| Compound | System | Theory | Remark | Result |
|---|---|---|---|---|
| single gas-phase pair of neutral H and Na atoms | pair energy minus the sum of the isolated-atom energies, lowest state found | scalar-relativistic r²SCAN | not checked against measurements | interatomic potential energy U(r) at r = 0.05 Å 2338.2 eV; interatomic potential energy U(r) at r = 0.07 Å 1510.2 eV; interatomic potential energy U(r) at r = 0.1 Å 919.4 eV; interatomic potential energy U(r) at r = 0.125 Å 656.5 eV; interatomic potential energy U(r) at r = 0.15 Å 487.6 eV; interatomic potential energy U(r) at r = 0.2 Å 288.9 eV |
| an isolated pair of neutral Be and Ta atoms | lowest electronic state found, relative to the separate atoms | scalar-relativistic LDA | not checked against measurements | interatomic potential energy U(r) at r = 0.45 Å 637.9 eV; interatomic potential energy U(r) at r = 0.5 Å 464.5 eV; interatomic potential energy U(r) at r = 0.6 Å 260.8 eV |
| single gas-phase pair of neutral Se and Kr atoms | pair energy minus the sum of the isolated-atom energies, lowest state found | scalar-relativistic PBE0 | not checked against measurements | interatomic potential energy U(r) at r = 0.3 Å 7893.4 eV; interatomic potential energy U(r) at r = 0.35 Å 5317.4 eV; interatomic potential energy U(r) at r = 0.4 Å 3712.1 eV; interatomic potential energy U(r) at r = 0.45 Å 2644.9 eV; interatomic potential energy U(r) at r = 0.5 Å 1948.5 eV; interatomic potential energy U(r) at r = 0.6 Å 1098.9 eV |
| single gas-phase pair of neutral Cu and Br atoms | pair energy minus the sum of the isolated-atom energies, lowest state found | scalar-relativistic ωB97M-V | not checked against measurements | interatomic potential energy U(r) at r = 1.2 Å 37.39 eV; interatomic potential energy U(r) at r = 1.3 Å 22.38 eV; interatomic potential energy U(r) at r = 1.4 Å 12.72 eV; interatomic potential energy U(r) at r = 1.5 Å 6.463 eV; interatomic potential energy U(r) at r = 1.6 Å 2.424 eV; interatomic potential energy U(r) at r = 1.8 Å -1.733 eV |